DFT results

According to DFT (PBEsol), rhenium replacing molybdenum at the pure screw (1/2)⟨111⟩ dislocation in molybdenum (Mo) (Im-3m) (Burgers vector 1/2⟨111⟩, line along ⟨111⟩, one defect per 8.1 Å of line) has a distance from Re to its nearest atom (at the core) of 2.63 Å, a Löwdin charge of Re (at the core) of 0.15 e, a distance of its best site from the core's centre of 1.6 Å and an excess Voronoi volume of its best site in the clean core of 3.3 %. According to DFT (PBEsol), substitutional Re (Rh site) at the 1/2⟨110⟩ dislocation of 60° character in metallic rhodium (Rh) (Fm-3m) (Burgers vector 1/2⟨110⟩, line along ⟨110⟩, glide plane (111), one defect per 8.0 Å of line) has a distance from Re to its nearest atom (in the bulk) of 2.64 Å and a Löwdin charge of Re (in the bulk) of 0.28 e.